According to PBEsol on HSE06 geometries, Mg_Si–Mg_Si in 4H-SiC (4H polytype, charge -1, spin 3/2, on the hexagonal site of Si and the quasi-cubic site of Si, about C1 symmetry, nucleus: Mg with 4 C at 2.05 to 2.17 Å, part of the defect, 2.07 Å from the atom with the most spin) has a net unpaired spin inside the atomic Voronoi polyhedron of 0.080 electrons.
According to DD-PBE0 on HSE06 geometries, Ca_Hf–W_Hf in monoclinic HfO₂ (charge -2, spin 1, about C1 symmetry, nucleus: Hf with 7 O at 1.97 to 2.30 Å, 3.39 Å from the atom with the most spin) has a net unpaired spin inside the atomic Voronoi polyhedron of 0.015 electrons.